Computed values

Task: estimate the r²SCAN+U result for Tl2AgFeF6 (P4/m, no. 83).
Answer: calculated energy gap 0.98 eV

Task: estimate the hybrid DFT (HSE06) result for AlSbO4 (Cmmm).
Answer: calculated energy gap 3.82 eV

Task: estimate the r²SCAN+rVV10 result for Hf2TaO6Br (Cmcm, no. 63).
Answer: calculated energy gap 0.92 eV

Q: What does r²SCANh give for Sr2CuO2Br (R-3m, no. 166)?
A: The calculated energy gap is 3.83 eV.

Task: estimate the DFT (r2SCAN) result for LiCuZr2S4 (P2/m, no. 10).
Answer: calculated energy gap 0.00 eV

Q: What does hybrid DFT (HSE06) give for SrSn2P2 (R-3m, no. 166)?
A: The calculated energy gap is 0.06 eV.

Q: What does DFT-PBE give for Nb6Si2B (P-62m, no. 189)?
A: The calculated energy gap is 0.00 eV.

Task: estimate the hybrid DFT (HSE06) result for KAlO2 (Pna2_1, no. 33).
Answer: calculated energy gap 5.67 eV